Calculated properties

Calculations on Li2MnFeO4 [I-4m2, #119] (+2% uniaxial strain along [110]) with GGA-PBE yield a mean transverse normal strain of -0.426 %. Calculations on ZnGa6SiN8 [P-42m, #111] (+1.2% shear strain between [110] and [001]) with GGA-PBEsol yield an E_strain of 0.747 meV per atom and a τ of 1.794 GPa. Calculations on Mn2SbBi [P-6m2, #187] with LDA yield a calculated band gap Eg of 0.00 eV. Calculations on CaVO3 [Cmcm, #63] with GGA-PBEsol yield an E_form of -2.79 eV per atom. With PBE+U, we obtain for CaFeO2 [P4/mmm] a magnetic moment per atom of 0.97 μ_B/atom. Calculations on InGa4AlN6 [P3m1, #156] with GFN1-xTB (tight binding) (remark: without LO-TO splitting) yield a highest optical phonon frequency at Γ of 529 cm^-1. Calculations on WMoS4 [P-6m2, #187] with rev-vdW-DF2 yield an E_form of -1.08 eV per atom. With GGA-PBEsol, we obtain for Ga4P2AsSb [Cm, #8] a θD^el of 342.4 K.